Simulation summary

r2SCAN predicts that Mn3S8Y3 in R-3m has a spontaneous magnetization of 0.51 T and an electron spin polarisation at ε_F of 100 %.